DFT results

the filling of voids (a learned potential's choice of filling) run on VMoF6 (Fm-3m) finished: inserted K per f.u. = 1